Calculated properties

PBEsol ΔSCF on r2SCAN+rVV10 geometries predicts that a surface N atom (bonded to 3 Ti, and to Al of the adsorbate; level with the adsorbate-free surface's top heavy atom) beside the adsorbed product of the step N-H* + AlCl3 → N-AlCl2* + HCl on NH-terminated TiN(111) (1 ML of NH on the sites of the next N layer) (at a coverage of 1.08/nm²) (remark: its lab check passed, but had no case like this; an idealized termination; the product may have lower forms) has a N 1s binding energy (referenced to the Fermi level, calibrated to one measured line) of 396.18 eV and a N 1s relative binding energy (substrate line set to zero) of -1.26 eV.
r2SCAN ΔSCF on r2SCAN+rVV10 geometries gives an N atom (in a molecule with no bond to the surface; bonded to 2 H and N; accepting an H bond from O) of intact adsorbed tBuNHNH2 on α-cristobalite SiO2(101) with 4.9 single silanols per nm² (coverage 0.61 per nm²) (remark: its lab check passed, but had no case like this) a N 1s core ionization energy (relative to the vacuum level of the surface with no adsorbate, calibrated using one experimental peak) of 406.18 eV.